{"compound": "pseudomorphic Hf on Ta(100)", "method": "RPBE", "remark": "the same calculation in r2SCAN+rVV10 missed its lab check on wetting", "film growth energy per atom for ML 1 with unstrained bulk metal as the reference (negative sign = wetting) [eV]": -0.58, "differential formation energy per atom of monolayer 2 (reference: unstrained bulk metal) [eV]": 0.30, "differential formation energy per atom of monolayer 3 (reference: unstrained bulk metal) [eV]": 0.07, "difference in surface energy between the 1 ML-covered and clean substrate, film atoms referenced to the bulk metal [J/m²]": -0.83, "per-atom atomization energy of the first adsorbed monolayer, to free atoms and the bare substrate [eV]": 6.47, "burial energy per atom of the first monolayer, below the substrate's top layer [eV]": 1.11}